The (100) surface plane of Si2Te2Y5 (Cmce, no. 64) was studied in r²SCAN, where its work function Φ equals 3.5 eV.

Within PBEsol, the (-111) surface plane of CoNi7Si8 (P-1, no. 2) (no spin) is found to have a work function Φ of 4.7 eV.

The (210) surface plane of beta′-AgCd was studied in r²SCAN, where its work function Φ equals 4.1 eV.

The (111) surface plane of ordered W0.5Mo0.5 (Cmmm, no. 65) was studied in PBEsol, where its work function Φ equals 4.8 eV.

Within r²SCAN, the (201) surface of BiPtS (P213) is found to have a work function Φ of 4.7 eV.

Within r²SCAN, the (0001) surface plane of Ge2Te3 (P-31m, no. 162) is found to have a work function Φ of 5.1 eV.

Within r²SCAN, the (100) surface of CoNiPt2 (P4/mmm) is found to have a work function Φ of 4.7 eV.

Within r²SCAN, the (100) surface plane of A15 Mo3Si is found to have a work function Φ of 4.4 eV.

The (112) surface of SmNi2Sn2 (P4/nmm) (no spin) was studied in r²SCAN, where its work function Φ equals 4.1 eV.

Within PBEsol, the (0001) surface plane of Si3Ti2Zr3 (P63/mcm, no. 193) is found to have a work function Φ of 3.5 eV.

The (010) surface plane of AgSe4Sn3 (Cmmm, no. 65) was studied in RPBE, where its work function Φ equals 4.5 eV.

The (001) surface plane of HfN4Zr4 (I4/m, no. 87) was studied in r²SCAN, where its work function Φ equals 2.7 eV.